Computed values

| Formula | Case | Theory | Remark | E(+4/+3) − EV in terms of the 4H-SiC valence band edge [eV] |
|---|---|---|---|---|
| Si on C's site near the interface of nitrided SiO2 on the polar faces of 4H-SiC | 0.7 Å into the 4H-SiC from interface 1, the Si face, (0001), of 4H-SiC against nitrided SiO2, at a site bonded to 4 Si | r2SCAN | one site in one model; a metastable level in HSE06; includes a wider rearrangement of the stack; its rebonding leaves an atom further out short of a bond; not converged with the cell's size; the same calculation in HSE06 missed its lab check | 0.01 |